Computed values

[r²SCAN] Al3 Sc2 W1 (space group P4/mmm), (1 1 1) facet: work function φ = 3.98 eV